DFT results

Task: estimate the SCAN+rVV10 result for a (111)-oriented surface of Rh3Sn (Pm-3m, #221) (film 11.3 angstroms in thickness).
Answer: E_surf 1.64 J/m2

Q: What does DFT (LDA) give for a (11-20)-oriented surface of RaCoO6At (P312, #149) (film 10.4 angstroms in thickness) (remark: doubtful: it includes the strain energy of another functional's geometry)?
A: The E_surf is 0.82 J/m2.

Q: What does DFT-r2SCAN give for a (010)-oriented surface of ordered MoSi0.5Ge1.5 (Cm, #8) (film 4.9 angstroms in thickness)?
A: The E_surf is 2.01 J/m2.

Task: estimate the DFT-HSE06 result for a (110)-oriented surface of MgIr8 (I4/mmm, #139) (film 11.5 angstroms in thickness) (remark: doubtful: it includes the strain energy of another functional's geometry).
Answer: E_surf 3.12 J/m2